Computed values

| formula | symmetry | system | method | remark | highest-frequency Γ mode without LO–TO splitting [cm-1] |
|---|---|---|---|---|---|
| Si3CGe2 | I-4m2 | -1.2% uniaxial strain along [110] | DFT-PBEsol | without LO-TO splitting | 575 |
| In4PBi2Sb | #115 | - | PET-OMAD-S (machine-learned potential) | without LO-TO splitting | 262 |
| PbV2 | #139 | - | DFT-HSE06 | without LO-TO splitting | 280 |
| FeB-type titanium monosilicide | - | -0.8% isotropic strain within the (100) plane | DFT-PBEsol | without LO-TO splitting | 473 |
| BiNiIn2AgSb | #5 | under 2 GPa | DFT-PBEsol | without LO-TO splitting | 174 |
| AgK3Cl4 | #65 | - | MACE-MPA-0 (machine-learned potential) | doubtful: it relaxed to a cell whose proportions differ from the given one's by over 8%; without LO-TO splitting | 225 |
| MoHfGe | #62 | +4.5% equibiaxial strain in (100), other strain components zero | SevenNet-l3i5 (machine-learned potential) | without LO-TO splitting | 229 |
| Cd2Ba4Sb3P | #8 | at the lattice parameters of Ba4Zn2Sb3P | DFT-PBEsol | without LO-TO splitting | 251 |
| Sc2AgLiSe3Te | #1 | - | DFT-PBEsol | without LO-TO splitting | 314 |
| Y3As2Bi | #164 | +1.6% isotropic strain within the (0001) plane | DFT-HSE06 | without LO-TO splitting | 203 |
| WC-type tantalum carbide | #187 | sheared by +1.12% between the [11-20] and [1-100] axes | DFT-r2SCAN | without LO-TO splitting | 503 |
| AuRbSe | #63 | - | DFT-PBEsol | without LO-TO splitting | 236 |